DFT results

Compound & System & Theory & Remark & Mean energy of the minority-spin Nb d level in the conduction band (above the valence band edge) [eV] & Bottom of the minority-spin Nb d level in the conduction band (above the valence band edge) [eV] & Top of the minority-spin Nb d level in the conduction band (above the valence band edge) [eV] & Degree of filling of the minority-spin niobium d impurity level lying in the conduction band [%] & Share on Nb of the minority-spin Nb d level in the conduction band [%] \\
\hline
InGaZnO$_{4}$:Nb (R3m, 25% substitution on the In site, [Nb] = 3.1×10²¹ cm⁻³) & crystal with Ga and Zn in separate layers, periodic array of neutral dopants, at the undoped r2SCAN lattice, site symmetry 3m, no spin-orbit coupling & TASK on r2SCAN geometries & not checked against measurements; another form is close in energy, and other methods may prefer it; dopant states pin the Fermi level, so the carrier count is an estimate & 6.06 & 5.37 & 7.36 & 0.0 & 56 \\